Computed values

PET-OMat-S (machine-learned potential) gives orthorhombic V-Cu compound V9Cu (No. 65) (remark: without LO-TO splitting) a highest Γ-point phonon frequency of 251 cm⁻¹.
PBEsol gives cubic manganese boride Mn23B6 (No. 225) (under 1.5 GPa) (remark: doubtful) a net magnetization of 0.42 Bohr magnetons per atom.
PBEsol predicts that Cr4Cu2CN (Pmm2) (+1.5% uniaxial strain along [001]) (remark: doubtful) has a DOS within ~0.2 eV of EF of 0.748 states/eV per atom, a spin polarisation in the vicinity of the Fermi level of -1.27 %, a maximum spin magnetic moment on a single atom of 0.787 μB, an E_strain of 2.653 meV/atom and a σ (uniaxial, tension positive) of 5.338 GPa.
r2SCAN predicts that hexagonal Sr-Cu-Al compound SrCu3Al2 (No. 191) has a theoretical density of 5.390 g cm⁻³, a mean nearest-neighbour distance of 2.639 angstrom, a unit-cell parameter a of 5.448 angstrom, a c of 3.982 angstrom and an average of the 8 shortest interatomic distances from the Cu site of 2.631 angstrom.
PBEsol predicts that Co2PdSiO4 (Fmm2) (+3% biaxial strain in the (001) plane, other dimensions held) has a maximum spin magnetic moment on a single atom of 2.297 μB, an E_strain of 18.70 meV/atom and a direction-averaged in-plane stress σip (positive for tension) of 8.401 GPa.
HSE06 gives tetragonal barium manganese antimonide BaMnSb2 (No. 129) a theoretical band gap Eg of 0.00 eV.
revPBE0 gives tetragonal barium scandium oxide Ba2Sc2O5 (No. 123) (under 3 GPa) a theoretical band gap Eg of 3.84 eV.
HSE06 gives trigonal Nb-W-Mo compound Nb4W2Mo3 (No. 164) (under biaxial strain of +1% in the (0001) plane) a DOS within ~0.2 eV of EF of 0.454 states/eV per atom.
PBEsol gives tetragonal uranium nickel phosphide UNi2P2 (No. 139) (+1.5% strain applied along the [110] axis) a mean atomic volume of 13.6 A^3/atom.
MACE-MPA-0 (machine-learned potential) gives tetragonal U-Pt-Al compound UPt5Al2 (No. 139) a bulk modulus K of 193 GPa.
PBEsol gives tetragonal strontium silver telluride SrAg2Te2 (No. 139) (remark: doubtful) a ⟨ε∞⟩ of 11.93 and a polarization-averaged long-wavelength refractive index of 3.454.
PET-OMat-S (machine-learned potential) predicts that trigonal sodium lithium niobium selenide NaLiNb2Se4 (No. 164) has a mean atomic volume of 19.7 A^3/atom.
PBEsol+DMFT gives rhombohedral Pd-Co-Ni compound Pd2Co3Ni2 (No. 160) a theoretical band gap Eg of 0.00 eV.
PET-OMAD-S (machine-learned potential) gives rhombohedral magnesium cadmium zinc telluride MgCd5ZnTe7 (No. 160) (-1% strain applied along the [11-20] axis) an E_strain of 0.436 meV/atom and a σ (uniaxial, tension positive) of -0.411 GPa.
r2SCAN+D3(BJ)-ATM gives triclinic C8H7BrO2 (No. 2) a theoretical band gap Eg of 2.62 eV.
LDA gives rutile-type zirconia a theoretical band gap Eg of 3.48 eV. When ZrO2 (phase not stated) is measured, the band gap is 5.8 eV.